First-principles data

Ir1 S1 Sb1 (Pca2_1), (100) surface plane, 9.0-Å-thick slab | DFT-HSE06 | specific surface energy 1.32 J m-2
AgAlO2 (I-42d), (110) surface, 5.2 Å film | BLYP (remark: doubtful: it includes the strain energy of another functional's geometry) | specific surface energy 1.07 J m-2
Al4 Ir5 Zn1 (P4/mmm), (110) surface plane, 8.4-Å-thick slab | PET-OMat-S (machine-learned potential) | specific surface energy 1.99 J m-2
BaScZn2 (P4/mmm), (110) surface, 5.0 Å film | DFT-r2SCAN | specific surface energy 0.72 J m-2
Ca5 Ga1 Zn4 (P4/mmm), (101) surface plane, 3.5-Å-thick slab | SG4 (remark: doubtful: it includes the strain energy of another functional's geometry) | specific surface energy 0.93 J m-2
Ru2 Si2 U1 (I4/mmm), (100) surface plane, 8.2-Å-thick slab | DFT-PBEsol (remark: not the ground state) | specific surface energy 2.46 J m-2
Ni1 Pt2 Zn1 (I4/mmm), (100) surface plane, 7.8-Å-thick slab | DFT-PBEsol | specific surface energy 2.10 J m-2
C2 Nb1 Ta2 W1 (P3m1), (11-20) surface plane, 6.2-Å-thick slab | vdW-DF3-opt2 (remark: doubtful: it includes the strain energy of another functional's geometry) | specific surface energy 3.73 J m-2
N5 Ti2 Zr3 (Immm), (010) surface plane, 8.9-Å-thick slab | PET-MAD-S 1.6 (machine-learned potential) | specific surface energy 1.30 J m-2
LaAuGaAl2 (Imm2), (100) surface, 8.6 Å film | DFT (LDA) (remark: doubtful: it includes the strain energy of another functional's geometry) | specific surface energy 1.39 J m-2
Ga1 La2 Pt1 (P2_1/m), (100) surface plane, 5.7-Å-thick slab | DFT-r2SCAN | specific surface energy 0.81 J m-2
Pd4 Pt5 Ru1 (P4/mmm), (110) surface plane, 7.7-Å-thick slab | DFT-PBEsol | specific surface energy 2.26 J m-2
Cu1 La1 Mg1 Zn1 (F-43m), (110) surface plane, 12.2-Å-thick slab | DFT-r2SCAN | specific surface energy 0.98 J m-2
Ga2 Sc3 Zn7 (C2/m), (100) surface plane, 4.2-Å-thick slab | DFT-r2SCAN | specific surface energy 1.12 J m-2
C2 Hf1 N1 Ti2 (P3m1), (11-20) surface plane, 9.3-Å-thick slab | DFT-r2SCAN | specific surface energy 3.55 J m-2
Co1 Fe1 Ni4 Pt4 (P4mm), (110) surface plane, 3.8-Å-thick slab | EAM (force field) | specific surface energy 2.46 J m-2
Al3 Zn4 (P6_3/m), (0001) surface plane, 11.5-Å-thick slab | DFT-r2SCAN (remark: doubtful) | specific surface energy 0.59 J m-2
Al1 Pd2 Sr1 Zn1 (I-4m2), (100) surface plane, 6.3-Å-thick slab | OFR2 (remark: doubtful: it includes the strain energy of another functional's geometry) | specific surface energy 1.06 J m-2
Pt1 S1 Sn1 (Pca2_1), (100) surface plane, 9.2-Å-thick slab | HSE12 (remark: doubtful: it includes the strain energy of another functional's geometry) | specific surface energy 1.07 J m-2
Al1 Ga1 Te3 (Cc), (010) surface plane, 6.3-Å-thick slab | DFT (LDA) (remark: doubtful: it includes the strain energy of another functional's geometry) | specific surface energy 0.47 J m-2
Br2 Cl4 Pd1 Tl2 (I4/mmm), (100) surface plane, 13.9-Å-thick slab | SG4 (remark: doubtful: it includes the strain energy of another functional's geometry) | specific surface energy 0.05 J m-2
Al2 In3 Sb5 (Imm2), (100) surface plane, 9.0-Å-thick slab | DFT-r2SCAN | specific surface energy 0.50 J m-2
Au2 In1 Mg4 (R-3m), (10-11) surface plane, 11.9-Å-thick slab | HISS (remark: doubtful: it includes the strain energy of another functional's geometry) | specific surface energy 0.87 J m-2
N3 Sc2 Zr1 (P-3m1), (10-10) surface plane, 5.5-Å-thick slab | optB88-vdW (remark: doubtful: it includes the strain energy of another functional's geometry) | specific surface energy 3.05 J m-2
AlSb (P42/mnm), (100) surface, 18.7 Å film | PBEsol+D3(BJ) (remark: doubtful: it includes the strain energy of another functional's geometry) | specific surface energy 0.56 J m-2
LiAuC2 (P-6m2), (11-20) surface, 9.4 Å film | DFT-r2SCAN | specific surface energy 0.33 J m-2
Co1 Ni2 Si5 V1 (Imm2), (010) surface plane, 5.7-Å-thick slab | SevenNet-l3i5 (machine-learned potential) | specific surface energy 1.62 J m-2
Ni1 Pd2 Sb6 (P-31m), (10-10) surface plane, 5.7-Å-thick slab | DFT-PBEsol | specific surface energy 0.78 J m-2
Al3 Au2 Hf2 Ir1 Zr1 (Amm2), (010) surface plane, 17.5-Å-thick slab | MACE-MPA-0 (machine-learned potential) | specific surface energy 1.73 J m-2
Ni1 Rh2 Zn3 (P-3m1), (10-10) surface plane, 3.6-Å-thick slab | r2SCAN+rVV10 | specific surface energy 2.34 J m-2
TiNbV (P4/nmm), (110) surface, 8.9 Å film | DFT-PBEsol | specific surface energy 2.21 J m-2
Cu5 La4 Y1 (P4/mmm), (110) surface plane, 10.0-Å-thick slab | r2SCAN+SOC (remark: doubtful: it includes the strain energy of another functional's geometry) | specific surface energy 0.84 J m-2